First-principles data

ωB97M-V/SMD//B3LYP-D4 with no outer waters gives aqueous [Al(C3H7NO2)(OH)(H2O)4]²⁺ (octahedral, singlet, ligand bound by 1 carboxyl O, protonated at amine N; ligand, in any protonation state: β-alaninate) a HOMO level of -10.711 eV, an E_LUMO (possibly a diffuse state) of 0.390 eV, a continuum-model energy of solvation of -868.2 kJ/mol and a dipole moment in the center-of-mass frame of 11.54 D.
ωB97M-V/SMD//B3LYP-D4 with no outer waters gives aqueous [GaCl2(OH)(H2O)2] (trigonal bipyramidal, singlet) a HOMO level of -10.717 eV, an E_LUMO (possibly a diffuse state) of 0.347 eV, a continuum-model energy of solvation of -116.0 kJ/mol and a molecular electric dipole moment of 3.89 D.
ωB97M-V/SMD//B3LYP-D4 with no outer waters gives [Ge(C3H2O4)2(H2O)2] dissolved in water (octahedral, singlet, ligand bound by 4 carboxyl O; ligand, in any protonation state: malonate) a HOMO level of -10.480 eV, an E_LUMO (possibly a diffuse state) of 0.508 eV, a continuum-model energy of solvation of -243.4 kJ/mol and a molecular electric dipole moment of 15.69 D.
ωB97M-V/SMD//B3LYP-D4 with no outer waters gives Ga(H2PO2)(H2O)5²⁺ (aq) (octahedral, singlet, ligand bound by 1 O; ligand, in any protonation state: hypophosphite) a HOMO level of -10.870 eV, an E_LUMO (possibly a diffuse state) of 0.235 eV, a continuum-model energy of solvation of -1011.9 kJ/mol and a dipole moment in the center-of-mass frame of 17.07 D.
ωB97M-V/SMD//B3LYP-D4 with no outer waters gives Fe(C2H3N3)(OH)(H2O)4²⁺ (aq) (octahedral, sextet, ligand bound by 1 ring N, protonated at ring N; ligand, in any protonation state: 1,2,4-triazole) a HOMO level of -10.773 eV, an E_LUMO (possibly a diffuse state) of -1.475 eV, a continuum-model energy of solvation of -914.0 kJ/mol and a dipole moment in the center-of-mass frame of 15.30 D.
ωB97M-V/SMD//B3LYP-D4 with no outer waters predicts that [RuF6]³⁻ in aqueous solution (octahedral, doublet) has a HOMO level of -7.393 eV, an E_LUMO (possibly a diffuse state) of 1.134 eV, a continuum-model energy of solvation of -1890.9 kJ/mol and a dipole moment in the center-of-mass frame of 0.00 D.
ωB97M-V/SMD//B3LYP-D4 with no outer waters gives Ni(N2H4)(H2O)5²⁺ (aq) (octahedral, triplet, ligand bound by 1 amine N; ligand, in any protonation state: hydrazine) a HOMO level of -10.035 eV, an E_LUMO (possibly a diffuse state) of 0.439 eV, a continuum-model energy of solvation of -874.0 kJ/mol and a dipole moment in the center-of-mass frame of 2.45 D.
ωB97M-V/SMD//B3LYP-D4 with no outer waters predicts that Ni(NH2OH)2(H2O)4²⁺ (aq) (octahedral, triplet, ligand bound by 2 amine N, protonated at O on N ×2; ligand, in any protonation state: hydroxylamine) has a HOMO level of -10.316 eV, an E_LUMO (possibly a diffuse state) of 0.504 eV, a continuum-model energy of solvation of -853.2 kJ/mol and a dipole moment in the center-of-mass frame of 3.80 D.
ωB97M-V/SMD//B3LYP-D4 with no outer waters gives Zr(OH)5(H2O)⁻ (aq) (distorted octahedral, singlet) a HOMO level of -10.049 eV, an E_LUMO (possibly a diffuse state) of 0.699 eV, a continuum-model energy of solvation of -370.1 kJ/mol and a dipole moment in the center-of-mass frame of 8.71 D.
ωB97M-V/SMD//B3LYP-D4 with no outer waters gives the [TiF5(OH)]²⁻ dianion in the aqueous phase (octahedral, singlet) a HOMO level of -10.530 eV, an E_LUMO (possibly a diffuse state) of 0.939 eV, a continuum-model energy of solvation of -870.4 kJ/mol and a dipole moment in the center-of-mass frame of 2.33 D.
ωB97M-V/SMD//B3LYP-D4 with no outer waters predicts that TeO(C2H4NO2)(OH)4⁻ (aq) (octahedral, singlet, ligand bound by 1 amine N; ligand, in any protonation state: glycinate) has a HOMO level of -9.999 eV, an E_LUMO (possibly a diffuse state) of -0.192 eV, a continuum-model energy of solvation of -341.4 kJ/mol and a dipole moment in the center-of-mass frame of 12.47 D.
ωB97M-V/SMD//B3LYP-D4 with no outer waters gives Co(C6H5O7)(H2O)3⁻ (aq) (octahedral, quartet, ligand bound by 1 alcohol OH and 2 carboxyl O, protonated at coordinated alcohol O; ligand, in any protonation state: citrate) a HOMO level of -9.464 eV, an E_LUMO (possibly a diffuse state) of 0.619 eV, a continuum-model energy of solvation of -494.5 kJ/mol and a dipole moment in the center-of-mass frame of 27.42 D.
ωB97M-V/SMD//B3LYP-D4 with no outer waters gives aqueous [Cr(C3H4N2)(H2O)5]³⁺ (octahedral, quartet, ligand bound by 1 ring N, protonated at ring N; ligand, in any protonation state: pyrazole) a HOMO level of -10.186 eV, an E_LUMO (possibly a diffuse state) of -0.487 eV, a continuum-model energy of solvation of -1833.1 kJ/mol and a dipole moment in the center-of-mass frame of 13.98 D.
ωB97M-V/SMD//B3LYP-D4 with no outer waters predicts that the [SiO2(OH)2]²⁻ dianion in the aqueous phase (tetrahedral, singlet) has a HOMO level of -8.659 eV, an E_LUMO (possibly a diffuse state) of 0.927 eV, a continuum-model energy of solvation of -1032.9 kJ/mol and a dipole moment in the center-of-mass frame of 7.81 D.
ωB97M-V/SMD//B3LYP-D4 with no outer waters predicts that the aqueous [Ti(NH3)(H2O)5]³⁺ ion (octahedral, doublet) has a HOMO level of -9.896 eV, an E_LUMO (possibly a diffuse state) of -0.292 eV, a continuum-model energy of solvation of -1903.9 kJ/mol and a dipole moment in the center-of-mass frame of 1.80 D.
ωB97M-V/SMD//B3LYP-D4 with no outer waters predicts that Cr(C3H4N2)(OH)(H2O)4²⁺ (aq) (octahedral, quartet, ligand bound by 1 ring N, protonated at ring N; ligand, in any protonation state: pyrazole) has a HOMO level of -9.971 eV, an E_LUMO (possibly a diffuse state) of 0.230 eV, a continuum-model energy of solvation of -871.3 kJ/mol and a dipole moment in the center-of-mass frame of 9.88 D.